Simulation summary

Ga2S2Se (100) [No. 44], 3.7 Å film by PET-MAD-S 1.6 (machine-learned potential) → surface formation energy 0.36 J m⁻²